Simulation summary

RPBE gives an isolated Ru adatom on 1 ML pseudomorphic W/Ru(0001) (remark: not checked against measurements; the added element's arrangement is assumed) an activation energy for adatom hopping along the easiest direction of 0.384 eV.
r2SCAN+rVV10 predicts that one Sn atom on free-standing monolayer h-BN with a six-atom hole (one ring) whose 6 rim atoms each carry one H (remark: not checked against measurements; assumes that the spin changes freely) has a penetration barrier through the sheet from the landing site of 1.10 eV.
ωB97X-D3(BJ) predicts that gaseous FeCl(CO)2⁻ (triplet, anion of: dicarbonylchloroiron) has a zero-point energy E<sub>ZP</sub> of 0.435 eV, a min. harmonic vib. freq. of 70 cm-1 and a maximum harmonic wavenumber ν̃_max of 2007 cm-1.
r2SCAN+rVV10//rev-vdW-DF2 predicts that Al(N(CH3)2)2(iPr-amd) adsorbed on Al-terminated θ-CuAl2(001) (iPr-amd: N,N'-diisopropylacetamidinate) (remark: the same calculation in rev-vdW-DF2 missed its lab check) has an adsorption energy, with more negative values meaning stronger binding of -2.43 eV and a reaction energy to form it from solid aluminum and gaseous CH<sub>4</sub>, NH<sub>3</sub> and H<sub>2</sub> of 7.71 eV.
r2SCAN-D4/SMD//B3LYP-D4 with 12 explicit outer waters gives the aqueous equilibrium [Ge(OH)6]²⁻ + H3PO4 ⇌ [Ge(HPO4)(OH)4]²⁻ + 2 H2O (ligand, in any protonation state: phosphate) (remark: not checked against measurements, and ωB97M-V/SMD's mean absolute error on binding constants is 1.8 log units) a log K at 25 °C of 5.3.
r2SCAN+rVV10 predicts that polar orthorhombic (Pca21) Hf0.5Zr0.5O2 with La on 12.5% of the cation sites and compensating vacancies on 3.12% of the O sites ((001) film at +2% biaxial strain, one quasi-random Hf14Zr14La4O62 cell, single domain, axis 1 the long one and 3 along the polarization as counted from fluorite) (remark: not checked against measurements; the polar phase is strongly distorted) has an e33 of -1.22 C/m2, an e31 of -1.89 C/m2, an e32 of -1.70 C/m2, an e15 of -0.21 C/m2 and an e24 of 0.47 C/m2.
hybrid DFT (HSE06) gives an adatom of Cr on free-standing monolayer 2H-WSe2 a stable charge state, max. of 1 e and a q<sub>min</sub> (stable charge states) of 0.00 e.
r2SCAN+rVV10 gives a Cl atom (bonded to Al) of intact adsorbed AlMe2Cl on CH<sub>3</sub>-terminated amorphous SiO<sub>2</sub> (4.1 Si-CH<sub>3</sub> nm⁻²) (adsorbed at a surface density of 0.69 × 10¹⁴ per cm²) (remark: one small patch, and a learned potential made the glass) a d_Cl-Al of 2.17 angstrom and a Δz above the uppermost heavy atom of the adsorbate-free surface of 1.4 angstrom.
DFT (r2SCAN) gives an O atom (bonded to 3 In and 1 Zn; 3.36 Å from the defect) at an O vacancy (charge 0; the missing O was bonded to 1 In and 2 Ga; nearest metals In at 1.4 Å, Ga at 2.0 Å, Ga at 2.5 Å, Zn at 3.5 Å and Ga at 3.5 Å) in a-InGaZnO (In:Ga:Zn = 2:3:1) (remark: such values missed their lab check; a learned potential made the glass) a C_Q(¹⁷O) of 1.03 MHz and a quadrupolar asymmetry parameter η<sub>Q</sub> of 0.38.
HISS gives F interstitial in 5:1:6 (In:Ga:Zn) amorphous In-Ga-Zn oxide (E<sub>F</sub> at the CBM, referenced to ½F<sub>2</sub>) (remark: a learned potential made the glass; not checked against measurements) a formation energy spread (1σ) over sites at charge -1 of 0.31 eV.
ωB97M-V//r2SCAN+rVV10 predicts that the reaction Cl* + Si2H6 → H* + SiH2(SiH3)Cl on Si0.5Ge0.5(100)-(2×1), with one Cl on each dimer atom (1.22 nm² cell) (remark: r2SCAN+rVV10 missed its lab check on barriers; a lower path may exist; one random arrangement of the alloy) has an apparent activation energy relative to the separated reactants of 1.23 eV.
LAK with a full core hole on r2SCAN geometries predicts that an O atom (neighbours Zn at 1.84 Å (which has 4 O), Ga at 1.88 Å (5 O), In at 2.14 Å (6 O); 2.32 Å from the defect) at an O vacancy (charge 0; the missing O was bonded to 1 In, 1 Ga and 2 Zn; nearest metals Ga at 1.6 Å, Zn at 1.9 Å, Zn at 2.5 Å, In at 2.5 Å and Ga at 3.5 Å) in amorphous InGaZnO4 (cooled at 3 K/ps) (1 eV broadening, energy scale calibrated to ZnO's measured peak) (remark: such values missed their lab check; a learned potential made the glass) has an O K-edge XANES onset energy at σ = 0.25 Mb of 531.52 eV, an O K-edge XAS centroid (528–548 eV) of 539.01 eV, an O K-edge NEXAFS peak position (1st of 4) of 534.4 eV, a hν at the 2nd of 4 O K-edge absorption maxima of 537.9 eV, an O K-edge absorption peak energy (3rd of 4 peaks) of 540.9 eV and a position of the 4th of 4 absorption peaks at the O K edge of 546.3 eV.
B2GP-PLYP-D3(BJ)//ωB97X-D3(BJ) gives Cl-atom loss on electron ionization of gaseous HfCl<sub>2</sub>(NH<sub>2</sub>)<sub>2</sub> (products: HfCl(NH<sub>2</sub>)<sub>2</sub>⁺ + Cl + 2 e⁻) (remark: not checked against measurements) a thermochemical onset at 0 K of 11.83 eV.
HSE06 on r2SCAN geometries gives an O atom (bonded to 2 In, 1 Ga and 1 Zn; 3.36 Å from the defect) at interstitial H (charge +1; as a hydroxyl; nearest metals Zn at 2.5 Å, Zn at 2.7 Å, Zn at 2.8 Å, In at 2.9 Å and Ga at 3.6 Å) in a-InGaZnO (In:Ga:Zn = 4:2:3) (remark: such values missed their lab check; a learned potential made the glass) a C_Q(¹⁷O) of 1.58 MHz.
DFT (r2SCAN) gives an In atom (neighbours O at 2.06, 2.07, 2.08, 2.18 and 2.28 Å; nearest metal Ga at 3.27 Å; 4.31 Å from the defect) at an O vacancy (charge +1; the missing O was bonded to 2 In and 2 Zn; nearest metals Zn at 2.0 Å, In at 2.1 Å, In at 2.4 Å, Zn at 2.8 Å and In at 3.4 Å) in a-InGaZnO (In:Ga:Zn = 2:1:3) (remark: not checked against measurements; a learned potential made the glass; it may ionize in a larger cell; this method's Ga and In couplings were 30 to 70% too small in two measured radicals; the isotropic part lacks core polarization; this form is never the stable one in HSE06) an A<sub>iso</sub>(¹¹⁵In) of 113 MHz, a smallest-magnitude eigenvalue of the In-115 hyperfine matrix of 112 MHz, a principal value of A(¹¹⁵In) with the second-largest magnitude of 113 MHz and a ¹¹⁵In HFCC (largest-magnitude principal component) of 115 MHz.
PBEsol on rescaled r2SCAN geometries gives an extra Cl atom in amorphous Ti35Si22N43 (in one cell, at the highest saddle of the easiest endless path, with nearby atoms Ti 2.37, Ti 2.38, N 2.42, N 2.42, Ti 2.44, N 2.49, Ti 2.55 Å away, without zero-point energy) (remark: not checked against measurements; for H in metallic glasses such barriers are mostly above the measured ones; a learned potential made the glass) an E<sub>a</sub> for permeation from Cl<sub>2</sub>(g) per atom of 2.56 eV.